First-principles data

[r2SCAN] Co2NiSi6 in P-3m1, (11-20) surface, 7.5 Å film: DOS within ~0.2 eV of E_F = 0.489 states/eV per atom
[PBEsol] tantalum carbide(10-10) surface in #186, 14.7 Å thick: DOS within ~0.2 eV of E_F = 0.361 states/eV per atom
[PBEsol] hcp cadmium(0001) surface, 5.6 Å thick: DOS within ~0.2 eV of E_F = 0.317 states/eV per atom
[r2SCAN] PtZrSi2(100) surface in #31, 8.1 Å thick: DOS within ~0.2 eV of E_F = 0.345 states/eV per atom
[PBEsol] Al2CuNi(110) surface in #123, 10.2 Å thick: DOS within ~0.2 eV of E_F = 0.353 states/eV per atom
[rSCAN] AlB2-type TaB2 in P6/mmm: DOS within ~0.2 eV of E_F = 0.312 states/eV per atom, mean carrier speed at the Fermi energy = 9.190 10⁵ m/s
[PBEsol] AlGaNi4Re2(100) surface in #12, 7.1 Å thick: DOS within ~0.2 eV of E_F = 1.337 states/eV per atom
[PBE+D3(BJ)] AsNbS4 in Cm, sheet, 2 layers (remark: doubtful): DOS within ~0.2 eV of E_F = 0.139 states/eV per atom
[r²SCAN+SOC] ZrTiN in Cmmm, (100) surface, 10.4 Å film: DOS within ~0.2 eV of E_F = 0.575 states/eV per atom
[AM05] manganese arsenide(001) surface in #62, 11.9 Å thick: DOS within ~0.2 eV of E_F = 0.731 states/eV per atom, near-E_F spin polarization = -26.46 %, largest on-site spin moment = 2.832 Bohr magnetons
[PBE] ordered Cs0.5Rb0.5(110) surface in #221, 8.1 Å thick: DOS within ~0.2 eV of E_F = 1.088 states/eV per atom
[PBE] Nb2SC MAX phase(11-20) surface, 8.2 Å thick: DOS within ~0.2 eV of E_F = 0.522 states/eV per atom
[PBE] WHfO4(101) surface in #123, 8.7 Å thick: DOS within ~0.2 eV of E_F = 0.585 states/eV per atom
[LDA] NiCoSi4(11-20) surface in #166, 7.5 Å thick (remark: doubtful): DOS within ~0.2 eV of E_F = 0.375 states/eV per atom
[PBE] ZnNiLaSi(100) surface in #65, 8.3 Å thick: DOS within ~0.2 eV of E_F = 0.621 states/eV per atom
[PBE] CuAl in #166: DOS within ~0.2 eV of E_F = 0.311 states/eV per atom, mean carrier speed at the Fermi energy = 9.534 10⁵ m/s